formula  symmetry  system  theory  remark  result
amorphous In-Ga-Zn-O (In:Ga:Zn = 4:2:3)  -  In atom (bonded to 5 O; 3.64 Å from the defect) at an O vacancy holding two H (charge 0; as two H on metals; the missing O was bonded to 1 In, 1 Ga and 2 Zn; nearest metals Ga at 1.6 Å, Zn at 1.9 Å, In at 2.5 Å, Zn at 2.7 Å and Zn at 3.4 Å)  HSE06 on r2SCAN geometries  such values missed their lab check, which had only other elements; a learned potential made the glass  quadrupole coupling constant C_Q of ¹¹⁵In 242 MHz
amorphous indium gallium oxide with an atomic In:Ga ratio of 1:2  -  Ga atom (with a share of the trapped electrons; neighbours O at 1.84, 1.89 and 1.94 Å; nearest metal In at 2.74 Å; 1.8 Å from the defect) at an O vacancy (charge 0; the missing O was bonded to 2 In and 1 Ga; nearest metals In at 1.8 Å, Ga at 1.8 Å, In at 2.5 Å, Ga at 3.6 Å and Ga at 3.6 Å)  HSE06 on r2SCAN geometries  such values missed their lab check; a learned potential made the glass  ⁷¹Ga C_Q -16.2 MHz; asymmetry parameter of the nuclear quadrupole interaction 0.77
amorphous indium zinc oxide with an atomic In:Zn ratio of 1:3  -  hydroxyl's O at interstitial H (charge -1; with two electrons trapped on metals)  HSE06 ΔSCF on r2SCAN geometries  a learned potential made the glass; without the cell's charged background, about 0.2 eV higher per unit of positive charge; most sites may ionize in a larger cell; most sites include a lasting rearrangement of the glass; most sites are probably less stable than at charge +1  average O 1s chemical shift from the mean oxygen binding energy in the defect-free film (29 sites) 1.00 eV; shift in O 1s core-electron binding energy (ΔCEBE) from the O average of the film without defects, minimum of 29 sites 0.09 eV; highest of 29 site-resolved oxygen 1s binding-energy shifts, with the oxygen mean in the defect-free film taken as zero 1.79 eV; relative O 1s binding energy (O mean in the defect-free film set to zero), mean across the 3 sites with 2 In + 1 Zn coordination 0.95 eV; relative O 1s binding energy (O mean in the defect-free film set to zero), mean across the 14 sites with 1 In + 2 Zn coordination 1.01 eV; O 1s ⟨ΔE_b⟩ over the 7 sites with bonds to 3 Zn (zero at the mean O binding energy of the film without defects) 0.97 eV
rhombohedral ZnInGaO4 (indium gallium zinc oxide)  R3m  gadolinium substituting for gallium, ordered model, charge q = 0  DFT-HSE06  -  smallest eigenvalue of the on-site force-constant matrix of Gd 18.9 eV/Å²; Gd self-force constant in the principal direction of intermediate stiffness 22.9 eV/Å²; on-site force constant of Gd along the stiffest direction 22.9 eV/Å²
AsH3 adsorbed on fluorinated rutile SnO2(110), with 4.7 terminal F and 4.7 bridging F per nm²  -  coverage 0.78 per nm², intact  rev-vdW-DF2//r2SCAN+rVV10  not checked against measurements; depends on the slab's thickness  ΔE_ads (negative means binding) -0.44 eV
amorphous indium gallium oxide with an atomic In:Ga ratio of 1:5  -  metal with a share of the trapped electrons at an O vacancy holding one H (charge -1; with two electrons trapped on metals)  LAK ΔSCF on r2SCAN geometries  not checked against measurements; a learned potential made the glass; some sites may ionize in a larger cell; some sites aren't minima in HSE06; some sites include a lasting rearrangement of the glass; most sites are probably less stable than at charge +1  1σ scatter in ΔE_B(Ga 2p) over 42 sites where the atom is Ga 0.31 eV
4H-SiC  P63mc  Cl on C's site next to a vacancy of Si, in its lowest form at each charge  DFT-HSE06  not checked against measurements  relaxation volume in charge state 0 7.7 Å³; strain derivative of the formation energy in charge state 0 under tensile biaxial strain in the (001) plane -167 meV/%; strain sensitivity of the defect formation energy under [100] uniaxial tensile stress, signed minimum over orientations (q = 0) -84 meV/%; strain derivative of the defect formation energy for uniaxial stress along [100] (tensile strain positive), charge state 0, maximum over defect orientations -52 meV/%
wurtzite AlN  P63mc  Zr on Al's site next to a vacancy of N, charge +1, spin 1/2, about Cs symmetry, nucleus: Al with 4 N at 1.87 to 1.89 Å, 3.18 Å from the atom with the most spin, mean of 2 alike  PBEsol on HSE06 geometries  -  aluminum-27 nuclear quadrupole coupling eQV_zz/h -3.31 MHz; Voronoi spin population of the atom 0.004 electrons
zinc-blende cadmium telluride  -  manganese substituting for cadmium, atoms exchanged with reservoirs of the pure elements  r2SCAN+rVV10 with HSE06 band edges  not checked against measurements  defect formation enthalpy with the Fermi energy at midgap -0.14 eV; lowest-formation-energy charge state at midgap 0.00 e
amorphous Al2O3/amorphous InGaZn4O7 heterostructure  -  O atom (bonded to 1 S at 1.59 Å and 2 Al at 1.83 to 2.13 Å; bonded to the added S; 1.7 Å into the amorphous Al2O3 from the interface) at an O vacancy with added S (charge +6; 0.9 Å into the amorphous Al2O3 from the interface) in a stack  PBEsol ΔSCF on HSE06 geometries  atoms' shifts narrowly missed their lab check; one small model of the interface; includes a wider rearrangement of the stack; an unsure alignment; atoms move off their sites; the passivant doesn't stay bonded at the defect  O 1s XPS peak shift toward higher binding energy from the average position inside the amorphous Al2O3 before the defect is introduced 2.80 eV; initial-state O 1s CLS vs. the mean line of the defect-free a-Al2O3 interior 3.14 eV; core-hole screening part of the oxygen 1s XPS peak shift from the mean position inside the defect-free amorphous Al2O3 layer -0.34 eV
isolated slab with 6 metal-atom layers built from bulk P21/c HfO2 in the (001) orientation  -  2×1 cell, bare, 1 Y_Hf + 1 H_i per 53 Å² cell, dopants in the outermost cation layer  one-shot HSE06 on r2SCAN+rVV10 orbitals and geometries  not checked against measurements; the k-mesh can miss a band edge  ionization energy (IE) on the side nearer the dopant atoms 7.52 eV; ionization energy (IE) on the side opposite the dopants 8.17 eV; electron affinity (EA) at the face closest to the dopants 2.13 eV; EA (far face) 2.77 eV; calculated band-gap energy (counting any surface states) 5.39 eV
zero-bias MIM junction of FE Hf0.5Zr0.5O2(111) (Pca2_1) with Ru(0001) on both sides  -  6-cation-layer film, cation-ordered, strained hcp Ru electrodes matching the film, abrupt single domain, cubic fluorite taken as zero polarization, Mo in place of Ru in the top electrode's first plane, the top interface at the head of P  PBEsol with a finer k-mesh on r2SCAN+rVV10 geometries  the same calculation in HSE06 missed its lab check  φ_Bn at the interface where P points from the electrode into the film 1.50 eV; Schottky barrier for electrons Φ_Bn (P toward the contact) 1.09 eV; Φ_p (P pointing away from the interface) 2.52 eV; hole injection barrier at the electrode to which the polarization points 2.93 eV
undercoordinated Si site (one dangling bond, three bonds to Si) occupied by B instead of Si near the interface between a film of HfO2 and its Si(001) substrate  -  0.7 Å deep in Si, interface 2, bottom Si(001)/HfO2 interface  HISS  one site in one model; shallow levels aren't counted  stable charge state at the Si VBM 0.00 e; equilibrium defect charge for the Fermi level at E_C of Si -1 e
O-covered ZrN(100) at a coverage of 1.2 O atoms/nm², starting from the clean surface  -  reaction H2O(g) → O(surface) + H2(g), 0.84 nm^2 surface supercell  rev-vdW-DF2//r2SCAN+rVV10  not checked against measurements; a rebuilt layer, which a real surface needn't reach  average reaction energy from zero to this coverage -0.91 eV
diamond (carbon)  -  pair made of a substitutional beryllium impurity and a substitutional magnesium impurity, charge 0, spin 1, about C3v symmetry, nucleus: C with 4 C at 1.51 to 1.55 Å, 1.51 Å from the atom with the most spin, mean of 6 alike  r2SCAN on HSE06 geometries  -  Voronoi spin population of the atom 0.010 electrons
gaseous GeOCl2  -  name: dichlorooxogermanium  binary-encounter-Bethe (BEB) theory on G0W0 levels//ωB97X-D3(BJ)  not checked against measurements  total electron ionization cross section at 12 eV 0.0914 Å²; total electron ionization cross section at 15 eV 1.10 Å²; total electron ionization cross section at 20 eV 3.71 Å²; total electron ionization cross section at 30 eV 7.28 Å²; total electron ionization cross section at 50 eV 10.3 Å²; total electron ionization cross section at 70 eV 10.9 Å²
clean α-Al2O3(0001) surface  -  surface O atom (bonded to 3 Al, and to Si of the adsorbate; 0.2 Å below the adsorbate-free surface's top heavy atom) beside the adsorbed product of the step SiCl3* → SiCl2* + Cl* (earlier: Si2Cl6 dissociates at its bond to SiCl3; SiCl3 = trichlorosilyl), at a coverage of 0.73/nm²  r2SCAN on r2SCAN+rVV10 geometries  the product may have lower forms  ground-state QTAIM charge of O -1.68 e; Bader atomic charge q(O) in the core-hole final state, hole charge counted -0.99 e
alpha-gallium nitride  -  pair made of aluminum substituting for gallium and a nitrogen interstitial, C3v-symmetric defect, net charge +3  RPBE at r2SCAN's lattice  -  d(N–N) at the defect (72-site cell, 1 k-point) 1.138 Å; ⟨d(Al–N)⟩ (defect Al, 4 neighbors, 72-site cell, 1 k-point) 1.871 Å
α-quartz SiO2  P3221  S on O's site next to interstitial H, net spin 1 μB at charge 0 and 0 μB at charge -1, in a metastable form at charge -1  DD-r2SCAN  one charge is never the lowest (negative U); one vibration describes it poorly; such values missed their lab check  Huang–Rhys factor S for relaxation in charge state 0 from the geometry of charge state -1 73; effective phonon frequency ħΩ for charge state 0 in the 0/-1 configuration coordinate diagram 35 meV; Huang–Rhys factor S for relaxation in charge state -1 from the geometry of charge state 0 39; effective phonon frequency ħΩ for charge state -1 in the 0/-1 configuration coordinate diagram 67 meV; emission FWHM at 0 K for electron capture in charge state 0 0.58 eV; emission linewidth at 0 K for hole capture by the -1 charge state 0.75 eV
wurtzite zinc oxide  -  pair made of silver substituting for zinc and nitrogen substituting for oxygen, charge -1, spin 1/2, about C3v symmetry, nucleus: O with 4 Zn at 1.95 to 2.02 Å, 3.08 Å from the atom with the most spin, mean of 3 alike  PBEsol on HSE06 geometries  -  ¹⁷O A_iso -11.2 MHz; anisotropic part b of the ¹⁷O hyperfine interaction (A∥ = a_iso + 2b) -3.39 MHz; oxygen-17 quadrupole coupling constant (QCC) 0.48 MHz; Voronoi spin population of the atom 0.021 electrons
rhombohedral LAO  R-3c  pair made of hafnium substituting for aluminum and strontium substituting for lanthanum, minimum-energy configuration at every charge state  DFT-HSE06  rough, as the host's stress is far from linear; the supercell may bias an open shell's anisotropy; not checked against measurements  CTL (+1/0) referenced to the valence band edge, cell volume changed hydrostatically by -1.5% 0.089 eV; CTL (+1/0) referenced to the valence band edge, cell volume changed hydrostatically by +1.5% 0.123 eV; CTL (+1/0) referenced to the valence band edge, +2% in-plane biaxial strain on (001) 0.108 eV; ε(+1/0) − E_VBM for the lowest-energy orientation under [100] uniaxial stress at -1% strain 0.028 eV; ε(+1/0) − E_VBM for the lowest-energy orientation under [100] uniaxial stress at +1% strain 0.097 eV
gaseous PdCl2(tmeda)  -  name: dichloro(tetramethylethylenediamine)palladium  G0W0@ωB97X-D3(BJ)//ωB97X-D3(BJ)  not checked against measurements  binding energy of occupied level 19, counted from the highest, with levels of like energy grouped 20.2 eV; binding energy of occupied level 20, counted from the highest, with levels of like energy grouped 21.3 eV; binding energy of occupied level 21, counted from the highest, with levels of like energy grouped 22.3 eV; binding energy of occupied level 22, counted from the highest, with levels of like energy grouped 22.4 eV; binding energy of occupied level 23, counted from the highest, with levels of like energy grouped 22.5 eV; binding energy of occupied level 24, counted from the highest, with levels of like energy grouped 23.8 eV
reaction Cu(hfac)(cod)* → Cu(cyclo[CH2CH2CHCHCH2CHCHCH])(hfac)* + H* on Al-terminated θ-CuAl2(001) precovered with 13.7 H per nm²  -  1.83 nm² cell, cod: 1,5-cyclooctadiene, hfac: hexafluoroacetylacetonate  rev-vdW-DF2  this method missed its lab check on clean surfaces' barriers; the surface itself rearranges; the layer rearranges into a higher form than its reference, and a lower one may exist; may include a further rebuilding of the surface; any barrier to entering the layer is left out  saddle-point energy with respect to the gaseous reactant -1.17 eV
diamond-cubic Ge  Fd-3m  P on Ge's site next to Sb on Ge's site, in its lowest form at each charge  DFT-HSE06  the pair may not be bound  isotropic elastic dipole in charge state +2 with the Fermi level at the VBM (positive for lattice expansion) 4.7 eV
TiSi2(C54)(001), rearranged from the bare surface, at 3.8 adsorbed O per nm²  -  removal of one surface atom as Ti(g), 1.57 nm^2 surface supercell  rev-vdW-DF2//r2SCAN+rVV10  not checked against measurements; a rebuilt layer, which a real surface needn't reach; an upper bound  energy required for removal at the least strongly held site found, any ligands being taken from the surface 7.55 eV
bilayer of PtSSe (S-Pt-Se from the bottom) on PtSSe (Se-Pt-S from the bottom) sliding from AcB CaB to AcB AbC stacking  -  stacking listed bottom to top, anions in uppercase  DFT (LDA)  not checked against measurements  shear domain wall energy (Frenkel-Kontorova model) 1.023 eV/nm; Frenkel-Kontorova tensile soliton energy 1.695 eV/nm; tensile DW width (FK model) 4.24 nm
surface reaction acac(ads) → CH3C(O)CHC(CH2)O(ads) + H(ads) on Ir(100)  -  acac: acetylacetonate  rev-vdW-DF2  not checked against measurements  reaction energy E_rxn, non-interacting separate adsorbates -0.56 eV
amorphous indium zinc oxide with an atomic In:Zn ratio of 2:1  -  O atom (bonded to 3 In; 2.69 Å from the defect) at an O vacancy (charge +2; the missing O was bonded to 2 In and 2 Zn; nearest metals Zn at 2.1 Å, In at 2.4 Å, Zn at 2.5 Å, In at 2.7 Å and In at 3.2 Å)  DFT-r2SCAN  not checked against measurements; a learned potential made the glass; without the cell's charged background, about 0.2 eV higher per unit of positive charge; with the core hole its sign may differ  initial-state O 1s core-level binding energy shift relative to the O average in the defect-free film -0.09 eV; O 1s BE shift (initial state only, same atom, defective minus pristine) 0.64 eV
amorphous In-Ga-Zn-O (In:Ga:Zn = 5:1:6)  -  O atom (bonded to 1 Ga and 3 Zn at 1.91 to 2.05 Å), pristine structure from quench run 7  r2SCAN with semicore states  such values missed their lab check; a learned potential made the glass  ¹⁷O quadrupole coupling C_Q (eQV_zz/h) 2.57 MHz
Mo  Im-3m  Ti-P pair (Ti on Mo's site and P on Mo's site), 108-site supercell  DFT-r2SCAN  this method missed its lab check on indium's pairs in Cu and Ag  maximum binding energy among the configurations examined (attraction positive) 0.016 eV
hydroxylated monoclinic HfO2(-111), with 2.3 terminal OH and 2.3 bridging OH per nm²  -  surface O atom (bonded to H and Hf, and to Si of the adsorbate; 0.2 Å above the adsorbate-free surface's top heavy atom) beside intact adsorbed SiF2, coverage 0.76 per nm²  r2SCAN+rVV10  -  oxygen–hydrogen bond length 0.96 Å; oxygen–hafnium bond length 2.25 Å; surface–adsorbate O–Si bond length 1.76 Å
[Ru(C10H12N2O8)(OH)]²⁻ dissolved in water  -  octahedral, doublet, ligand bound by 2 amine N and 3 carboxyl O; ligand, in any protonation state: ethylenediaminetetraacetate  ωB97M-V/SMD//B3LYP-D4 with no outer waters  -  minimum Wiberg bond order between Ru and a carboxyl O of the ligand 0.32; highest Ru–O(carboxyl) Wiberg bond order 0.42; lowest Ru–N(amino) Wiberg bond order 0.36; maximum Ru–N_amine Wiberg bond order to the ligand 0.38; Wiberg index W_Ru–OH 0.62